* Hf2SnO6 (P2/c): r2SCAN magnetic moment per atom 0.0 Bohr magnetons per atom
* Li3Sc3Te2O12 (P1): r2SCAN+rVV10 magnetic moment per atom 0.0 Bohr magnetons per atom
* Li₂B₂S₅ (#63): PBE magnetic moment per atom 0.0 Bohr magnetons per atom
* LuCu2 (P6/mmm): PBE magnetic moment per atom 0.0 Bohr magnetons per atom
* La2SnBr2 (R-3m): r2SCAN+rVV10 magnetic moment per atom 0.0 Bohr magnetons per atom
* CrPSe₃ (#36): r2SCAN magnetic moment per atom 0.6 Bohr magnetons per atom
* AuCsO₂ (#122): r2SCAN magnetic moment per atom 0.0 Bohr magnetons per atom
* Cs₂GeO₃ (#63): r2SCAN+U magnetic moment per atom 0.0 Bohr magnetons per atom
* CrNiO₃ (#161): r2SCAN+U+rVV10 magnetic moment per atom 0.8 Bohr magnetons per atom
* ZrNiS₂ (#156): r2SCAN magnetic moment per atom 0.0 Bohr magnetons per atom
* ZnIr₃NbHf (#129): r2SCAN magnetic moment per atom 0.0 Bohr magnetons per atom
* Zr₃CP (#63): r2SCAN magnetic moment per atom 0.0 Bohr magnetons per atom